DFT results

- [11̄0]-tilt symmetric (115) grain boundary in WSi₂ (C11b structure): r2SCAN minimum Si-Si distance 2.30 Å, shortest silicon-tungsten distance 2.48 Å, minimum W-W distance 2.65 Å
- Σ37 (610)[001] symmetric tilt grain boundary in diamond-cubic Si: r2SCAN shortest Si-Si distance 2.30 Å